Calculated properties

Q: What does diffusion Monte Carlo on cohesion (with LDA's fixed nodes, against r2SCAN+rVV10) give for Ca7Sb3ON (I4mm)?
A: The change in cohesive energy on going from DFT to diffusion QMC is -0.39 eV per atom.

Task: estimate the DFT-PBE result for MnPbCs4Se4 (I-4).
Answer: maximum local magnetic moment 4.11 μ_B, volume magnetization μ_0M 0.00 T and energy of the lowest non-ferromagnetic order relative to the ferromagnetic state -14 meV per magnetic atom

Task: estimate the HSEsol result for CsCdSb (P-6m2).
Answer: theoretical E_g (direct) 0.77 eV and crystallographic density D_x 5.18 g/cm3

Q: What does r2SCAN+rVV10 give for GaF3 (R-3c)?
A: The modulus of elasticity in shear is 53 GPa and the modulus of elasticity is 119 GPa.

Q: What does DFT-r2SCAN give for half-Heusler ScAuSn (F-43m)?
A: The K_0 is 101 GPa.

Q: What does DFT-r2SCAN give for Mn2PbBaO6 (P63/mmc)?
A: The magnetization M is 0.00 μB/atom.

Task: estimate the r2SCAN+U result for VAcO4 (I41/amd).
Answer: crystallographic density D_x 5.79 g/cm3 and energy relative to competing phases -241 meV per atom

Q: What does DFT-r2SCAN give for Nb6InS8 (P-6)?
A: The V/N is 18.4 A^3/atom.

Task: estimate the r2SCAN+rVV10 result for TiCuO3 (P4/nmm).
Answer: crystallographic density D_x 4.41 g/cm3, energy relative to competing phases 272 meV per atom and cohesive energy E_c 5.59 eV per atom

Q: What does DFT-r2SCAN give for AlKO2 (Fd-3m)?
A: The formation enthalpy is -2.75 eV per atom.
Experiment gives AlKO2 (Pbca) a formation enthalpy of -1141 kJ/mol (298 K).

Q: What does r2SCAN+U give for MnCrO4H2 (Pc)?
A: The maximum local magnetic moment is 3.40 μ_B, the volume magnetization μ_0M is 0.00 T and the energy of the lowest non-ferromagnetic order relative to the ferromagnetic state is -10 meV per magnetic atom.

Task: estimate the DFT-r2SCAN result for NaCrP2S6 (Fdd2).
Answer: formation enthalpy -0.73 eV per atom

Task: estimate the DFT-r2SCAN result for CrScB3 (Cmcm).
Answer: crystallographic density D_x 4.44 g/cm3, energy relative to competing phases 74 meV per atom, cohesive energy E_c 5.86 eV per atom and density of states at the Fermi level 0.27 per eV per atom

Task: estimate the an optimally tuned hybrid with spin-orbit coupling result for GeSi2O6 (P43212).
Answer: theoretical E_gap 8.97 eV

Q: What does r2SCAN+rVV10 give for TaInS3I (Pmmn)?
A: The crystallographic density D_x is 5.21 g/cm3, the energy relative to competing phases is 347 meV per atom, the cohesive energy E_c is 4.22 eV per atom and the density of states at the Fermi level is 0.34 per eV per atom.

Task: estimate the DFT-PBE result for natisite-type TiNa2GeO5.
Answer: magnetization M 0.00 μB/atom